DFT results

At the PET-OMAD-S (machine-learned potential) level, Zr3Co [Cmcm] (shear strain of +0.75% between the [010] and [001] directions) shows a strain-induced change in total energy of 0.103 meV atom⁻¹ and a σ_shear of 0.226 GPa.

According to rigid-ion Morse (force field), ZrGeO4 [I41/amd] (+1% biaxial strain in the (001) plane, other dimensions held) has a strain-induced change in total energy of 4.235 meV atom⁻¹ and an average in-plane stress (σxx + σyy)/2 (tensile > 0) of 5.589 GPa.

According to r2SCAN meta-GGA, TaRhSn [F-43m] (+4.5% biaxial strain in the (001) plane, other dimensions held) has a strain-induced change in total energy of 87.86 meV atom⁻¹ and an average in-plane stress (σxx + σyy)/2 (tensile > 0) of 14.55 GPa.

At the DFT (PBEsol) level, kesterite Cu2ZnGeS4 [I-4] (+3% biaxial strain in the (110) plane) shows a strain-induced change in total energy of 15.59 meV atom⁻¹ and an average in-plane stress (σxx + σyy)/2 (tensile > 0) of 4.463 GPa.

According to PET-OMat-S+D3(BJ) (machine-learned potential), Ga2Al2BP5 [R3m] (+1% biaxial strain parallel to (10-10)) has a strain-induced change in total energy of 2.228 meV atom⁻¹ and an average in-plane stress (σxx + σyy)/2 (tensile > 0) of 1.939 GPa.

At the PET-OMat-S (machine-learned potential) level, NaCl-type calcium selenide (+1% [111] uniaxial strain) shows a strain-induced change in total energy of 0.563 meV atom⁻¹ and an axial stress under uniaxial loading (tensile positive) of 0.684 GPa.

At the DFT (PBEsol) level, PdRuF6 [R-3] (-0.5% biaxial strain parallel to (0001)) shows a strain-induced change in total energy of 0.069 meV atom⁻¹ and an average in-plane stress (σxx + σyy)/2 (tensile > 0) of -0.217 GPa.

According to MS-B86bl, FrLiHgS2 [I-4m2] (shear strain of +0.75% between the [110] and [001] directions) has a strain-induced change in total energy of -0.006 meV atom⁻¹ and a σ_shear of 0.055 GPa.

According to r2SCAN meta-GGA, CaB2HfO6 [R-3c] (-1.2% biaxial strain parallel to (0001)) has a strain-induced change in total energy of 2.685 meV atom⁻¹ and an average in-plane stress (σxx + σyy)/2 (tensile > 0) of -3.184 GPa.

At the LAK level, CuAlSnSe4 [I-4] (-2% biaxial strain parallel to (001)) shows a strain-induced change in total energy of 4.164 meV atom⁻¹ and an average in-plane stress (σxx + σyy)/2 (tensile > 0) of -1.205 GPa.

At the N12 level, SrGeNb2O8 [C2/m] (-3% biaxial strain parallel to (001)) shows a strain-induced change in total energy of 12.15 meV atom⁻¹ and an average in-plane stress (σxx + σyy)/2 (tensile > 0) of -3.771 GPa.

At the PET-OMat-S (machine-learned potential) level, CoPdGe4 [R-3m] (-3% biaxial strain parallel to (0001)) shows a strain-induced change in total energy of 15.47 meV atom⁻¹ and an average in-plane stress (σxx + σyy)/2 (tensile > 0) of -4.964 GPa.

According to PET-MAD-S 1.6 (machine-learned potential), Ga6P2AsSb3 [P3m1] (+1.2% uniaxial strain along [0001]) has a strain-induced change in total energy of 1.181 meV atom⁻¹ and an axial stress under uniaxial loading (tensile positive) of 1.312 GPa.

According to r2SCAN+D3(BJ), spinel magnesium orthosilicate (-3.6% biaxial strain parallel to (001)) has a strain-induced change in total energy of 32.95 meV atom⁻¹ and an average in-plane stress (σxx + σyy)/2 (tensile > 0) of -16.94 GPa.

At the PET-OMAD-S (machine-learned potential) level, ZnMoO4 [P21/c] (-1% biaxial strain in the (001) plane) shows a strain-induced change in total energy of 0.275 meV atom⁻¹ and an average in-plane stress (σxx + σyy)/2 (tensile > 0) of -0.164 GPa.

At the r2SCAN meta-GGA level, ordered MgS0.5Te0.5 [R3m] (shear strain of +3% between the [1-100] and [0001] directions) shows a strain-induced change in total energy of 1.032 meV atom⁻¹ and a σ_shear of 0.398 GPa.

According to GFN1-xTB (tight binding), wurtzite GaN [P63mc] (+2.25% shear strain between [1-100] and [11-20]) has a strain-induced change in total energy of 1.136 meV atom⁻¹ and a σ_shear of 1.247 GPa.

At the AM05 level, CdInGaSe2Te2 [C2] (-1.2% uniaxial strain along [001]) shows a strain-induced change in total energy of 0.425 meV atom⁻¹ and an axial stress under uniaxial loading (tensile positive) of -0.319 GPa.

According to Vashishta (force field), orthorhombic tridymite (silica) [C2221] (-3% [001] uniaxial strain, lateral dimensions fixed) has a strain-induced change in total energy of 1.918 meV atom⁻¹ and an axial stress under uniaxial loading (tensile positive) of -1.494 GPa.

According to PBEsol+D3(BJ), Ga2AlNP2 [I-4m2] (+3% [001] uniaxial strain) has a strain-induced change in total energy of 4.688 meV atom⁻¹ and an axial stress under uniaxial loading (tensile positive) of 3.245 GPa.

At the GFN1-xTB (tight binding) level, Ag2CdI4 [I-42m] (-1.2% biaxial strain in the (100) plane) shows a strain-induced change in total energy of 0.527 meV atom⁻¹ and an average in-plane stress (σxx + σyy)/2 (tensile > 0) of -0.190 GPa.

According to Stillinger-Weber (force field), ZnCd4SSe4 [Imm2] (shear strain of +4.5% between the [100] and [010] directions) has a strain-induced change in total energy of 4.459 meV atom⁻¹ and a σ_shear of 1.217 GPa.

At the r2SCAN+rVV10 level, In6NP4As [R3] (-2% biaxial strain parallel to (0001)) shows a strain-induced change in total energy of 9.560 meV atom⁻¹ and an average in-plane stress (σxx + σyy)/2 (tensile > 0) of -3.291 GPa.

At the DFT (PBEsol) level, GeSiC2 [R3m] (+1.2% shear strain between [1-100] and [0001]) shows a strain-induced change in total energy of 0.562 meV atom⁻¹ and a σ_shear of 1.293 GPa.